crystal	symmetry	system	theory	energy of the highest-frequency phonon mode [meV]
Mg2PtSi (magnesium platinum silicide)	P6_3/mmc	-	PBEsol+SOC	50
zinc blende MgSe	F-43m	negative charge carriers (e⁻)	PBEsol on HSE06 bands	43
ordered W0.5Mo0.5	Cmmm	-	r2SCAN	33
SrGaSn intermetallic	P6_3/mmc	-	r2SCAN	25
TiP (titanium phosphide)	P6_3/mmc	-	r2SCAN	52
ordered ZnSe0.875S0.125	F-43m	negative charge carriers (e⁻)	PBEsol on HSE06 bands	36
Nb2W3Mo2 intermetallic	R-3m	-	PBEsol+SOC	33
OsB2 (osmium boride)	P6_3/mmc	-	r2SCAN	93
rhombohedral AlF3	-	negative charge carriers (e⁻)	PBEsol on HSE06 bands	101
pyrite CuTe2	-	-	r2SCAN	20
DyCuGe (dysprosium copper germanide)	P6_3mc	-	r2SCAN	30
Hf2Al intermetallic	I4/mcm	-	r2SCAN	52